DFT results

Task: estimate the r²SCAN+rVV10 result for monoclinic TaTe2 (space group C2/m).
Answer: formation energy -0.4 eV/atom

Task: estimate the HSEsol result for tetragonal Cs2AgAuCl6 (space group P4/mmm).
Answer: formation energy -1.2 eV/atom

Q: What does r2SCAN meta-GGA give for hexagonal GdCuPb (space group P63/mmc)?
A: The formation energy is -0.4 eV/atom.

Task: estimate the r²SCAN+rVV10 result for triclinic Hg2TaF6 (space group P-1) (without spin polarization).
Answer: formation energy -2.7 eV/atom

Task: estimate the r2SCAN meta-GGA result for trigonal Li6O(O2)2 (space group P31m).
Answer: formation energy -1.6 eV/atom

Q: What does HSE06 hybrid DFT give for orthorhombic CrMoO4 (space group Cmmm)?
A: The formation energy is -2.1 eV/atom.

Q: What does DFT (PBE) give for cubic Li2CaGe (space group Fm-3m)?
A: The formation energy is -0.4 eV/atom.

Q: What does DFT (PBE) give for BaSrAuSb (space group F-43m)?
A: The formation energy is -0.9 eV/atom.

Q: What does r²SCAN+rVV10 give for monoclinic CsRbFe2Te4 (space group C2)?
A: The formation energy is -0.6 eV/atom.

Task: estimate the r²SCAN+U+rVV10 result for dittmarite-type KMnPO4·H2O.
Answer: formation energy -2.1 eV/atom

Q: What does r²SCAN+D4 give for monoclinic C2H3O2Br (space group P21)?
A: The formation energy is -0.4 eV/atom.

Task: estimate the r2SCAN meta-GGA result for tetragonal Bi3O4Cl (space group P4/mmm).
Answer: formation energy -1.3 eV/atom

Task: estimate the r2SCAN meta-GGA result for orthorhombic LuReC2 (space group Pnma).
Answer: formation energy -0.3 eV/atom

Task: estimate the r2SCAN meta-GGA result for orthorhombic MnCuGe (space group Cmcm).
Answer: formation energy -0.1 eV/atom

Q: What does r²SCAN+rVV10 give for orthorhombic CsK2Br3 (space group Cmcm)?
A: The formation energy is -1.9 eV/atom.

Task: estimate the r²SCAN+rVV10 result for AgHgI3 (space group Cc).
Answer: formation energy -0.3 eV/atom

Task: estimate the r2SCAN meta-GGA result for trigonal RbPt4P (space group P3m1).
Answer: formation energy -0.2 eV/atom

Q: What does r2SCAN meta-GGA give for hexagonal CaGaSi (space group P63/mmc)?
A: The formation energy is -0.5 eV/atom.

Task: estimate the r²SCAN+D4 result for triclinic (POCl3)(PO2Cl3) (space group P1).
Answer: formation energy -1.1 eV/atom

Q: What does r2SCAN meta-GGA give for orthorhombic LaIr2B (space group Cmcm)?
A: The formation energy is -0.7 eV/atom.

Q: What does r2SCAN meta-GGA give for orthorhombic Tl2Cd2Te3 (space group Cmc21)?
A: The formation energy is -0.4 eV/atom.

Task: estimate the r2SCAN meta-GGA result for rhombohedral Mg2CrRuO6 (space group R3).
Answer: formation energy -2.2 eV/atom

Task: estimate the r²SCAN+rVV10 result for Cs3NbS4 (space group Pnma).
Answer: formation energy -1.5 eV/atom

Task: estimate the r²SCAN+U result for MnSb2O6 (space group P42/mnm).
Answer: formation energy -1.8 eV/atom